When AlCo8NbTa2 in P3m1, trigonal is calculated with PBE, the calculated gap between occupied and unoccupied bands at the sampled k-points (may overestimate the band gap, reported as 0 below 0.1 eV) is 0.00 eV.
When Pt5W2Ta3 in P4/mmm, tetragonal (-0.75% biaxial strain in the (001) plane) is calculated with PBE+rVV10L, the mean density of states in a window of roughly ±0.2 eV centred on EF is 0.706 states/eV per atom, the strain energy Es is 2.705 meV/atom and the average in-plane stress (tensile positive) is -3.510 GPa.